Simulation summary

Sr-Au-Zn compound SrAu2Zn3 (C2/m, monoclinic)
functional: r²SCAN
field gradient Vzz (Sr): 3.55 ×10²¹ V/m²
field gradient's asymmetry (Sr): 0.87
quadrupole coupling size (Sr): 26.2 MHz
highest NQR line (Sr): 4.08 MHz

Rh-Pt-Sn compound RhPtSn2 (P-3m1, trigonal)
functional: r²SCAN
field gradient Vzz (Rh): -9.01 ×10²¹ V/m²
field gradient's asymmetry (Rh): 0.00
field gradient Vzz (Sn): 7.65 ×10²¹ V/m²
field gradient's asymmetry (Sn): 0.00

Pb2MnPaS5 (Cmc21)
functional: r²SCAN
field gradient Vzz (Mn): 4.23 ×10²¹ V/m²
field gradient's asymmetry (Mn): 0.67
quadrupole coupling size (Mn): 33.8 MHz
highest NQR line (Mn): 9.44 MHz

KNaZnTe2 (C2/c)
functional: r2SCAN+rVV10
field gradient Vzz (Te): -16.4 ×10²¹ V/m²
field gradient's asymmetry (Te): 0.85

Na2KBN2 (I4/mmm, tetragonal)
functional: r²SCAN
field gradient Vzz (K): 2.32 ×10²¹ V/m²
field gradient's asymmetry (K): 0.00
quadrupole coupling size (K): 3.39 MHz
highest NQR line (K): 1.69 MHz
field gradient Vzz (Na): 0.62 ×10²¹ V/m²
field gradient's asymmetry (Na): 0.00

MgCdMnTe3 (magnesium cadmium manganese telluride) (P3m1, trigonal)
functional: r2SCAN+rVV10
field gradient Vzz (Mn): -0.128 ×10²¹ V/m²
field gradient's asymmetry (Mn): 0.69
quadrupole coupling size (Mn): 1.02 MHz
highest NQR line (Mn): 0.286 MHz

Ca5Au12Al2 (C2/m)
functional: r²SCAN
field gradient Vzz (Al): 0.87 ×10²¹ V/m²
field gradient's asymmetry (Al): 0.28
quadrupole coupling size (Al): 3.10 MHz
highest NQR line (Al): 0.916 MHz

PuB6 (plutonium boride) (Pm-3m, cubic)
functional: r²SCAN
field gradient Vzz (B): -1.18 ×10²¹ V/m²
field gradient's asymmetry (B): 0.00
quadrupole coupling size (B): 1.16 MHz
highest NQR line (B): 0.580 MHz

Co-Ni-Pd compound CoNiPd (I4mm, tetragonal)
functional: r²SCAN
field gradient Vzz (Co): -2.72 ×10²¹ V/m²
field gradient's asymmetry (Co): 0.00
quadrupole coupling size (Co): 27.6 MHz
highest NQR line (Co): 5.92 MHz
field gradient Vzz (Ni): -2.04 ×10²¹ V/m²
field gradient's asymmetry (Ni): 0.00

ScNiAs (scandium nickel arsenide) (Pnma, orthorhombic)
functional: r²SCAN
field gradient Vzz (Sc): -1.32 ×10²¹ V/m²
field gradient's asymmetry (Sc): 0.55
quadrupole coupling size (Sc): 7.01 MHz
highest NQR line (Sc): 1.46 MHz
field gradient Vzz (Ni): 1.41 ×10²¹ V/m²
field gradient's asymmetry (Ni): 0.69

Pt-Cu-Au compound PtCuAu6 (P4/mmm, tetragonal)
functional: r²SCAN
field gradient Vzz (Cu): -0.46 ×10²¹ V/m²
field gradient's asymmetry (Cu): 0.00
quadrupole coupling size (Cu): 2.47 MHz
highest NQR line (Cu): 1.23 MHz

Tm5Si3C (P6_3/mcm, hexagonal)
functional: r²SCAN
field gradient Vzz (Si): 3.90 ×10²¹ V/m²
field gradient's asymmetry (Si): 0.25
field gradient Vzz (C): -1.20 ×10²¹ V/m²
field gradient's asymmetry (C): 0.00